Simulation summary

compound	symmetry	functional	result
RhHgTeO₆	C2/c	DFT-r2SCAN	nearest neighbours (Te–O) 1.93 Å; nearest neighbours (Rh–O) 1.94 Å; nearest neighbours (Hg–O) 2.29 Å
Zr6AgAs2	P-62m	DFT-r2SCAN	nearest neighbours (Zr–Ag) 2.73 Å; nearest neighbours (Zr–As) 2.81 Å
AlFe₃Mn₄	Immm	DFT-r2SCAN	nearest neighbours (Fe–Fe) 2.46 Å; nearest neighbours (Mn–Al) 2.55 Å; nearest neighbours (Mn–Mn) 2.55 Å
ScInAl	P-6m2	DFT-r2SCAN	nearest neighbours (In–Al) 2.68 Å; nearest neighbours (Sc–Al) 3.14 Å
Mo₄Ta₅	I4/mmm	DFT-r2SCAN	nearest neighbours (Mo–Mo) 2.75 Å; nearest neighbours (Ta–Mo) 2.75 Å
SrNi6Si4	P-6m2	DFT-r2SCAN	nearest neighbours (Ni–Si) 2.31 Å; nearest neighbours (Sr–Si) 2.97 Å
CdSnSbP	I212121	r²SCAN+rVV10	nearest neighbours (Sn–P) 2.57 Å; nearest neighbours (Cd–P) 2.60 Å; nearest neighbours (Sn–Sb) 2.78 Å
MnCa₂BaCl₈	P2/m	r²SCAN+U+rVV10	nearest neighbours (Mn–Cl) 2.53 Å; nearest neighbours (Ca–Cl) 2.72 Å; nearest neighbours (Ba–Cl) 3.00 Å
Al₂Fe₄La₃	C2/m	DFT-r2SCAN	nearest neighbours (Fe–Al) 2.51 Å; nearest neighbours (Fe–Fe) 2.55 Å; nearest neighbours (La–Fe) 2.83 Å
Ga₃Co₅	Cmmm	DFT-r2SCAN	nearest neighbours (Co–Ga) 2.43 Å; nearest neighbours (Co–Co) 2.45 Å
YKCs₂As₂	Ibam	r²SCAN+rVV10	nearest neighbours (Y–As) 2.84 Å; nearest neighbours (K–As) 3.32 Å; nearest neighbours (Cs–As) 3.61 Å
Al₃RhY₁₀	P6₃/mmc	DFT-r2SCAN	nearest neighbours (Y–Rh) 2.79 Å; nearest neighbours (Y–Al) 3.05 Å
Ga₄Rh₂RuLa	R-3m	DFT-r2SCAN	nearest neighbours (Ru–Ga) 2.52 Å; nearest neighbours (Rh–Ga) 2.54 Å; nearest neighbours (La–Ga) 3.14 Å
AlFe₈Y₃	R3m	DFT-r2SCAN	nearest neighbours (Fe–Fe) 2.47 Å; nearest neighbours (Fe–Al) 2.88 Å; nearest neighbours (Y–Fe) 2.91 Å
CuI₂O₆	P2₁/m	r²SCAN+rVV10	nearest neighbours (I–O) 1.79 Å; nearest neighbours (Cu–O) 1.94 Å
Au₂PtNb₂	Immm	DFT-r2SCAN	nearest neighbours (Nb–Nb) 2.76 Å; nearest neighbours (Pt–Au) 2.85 Å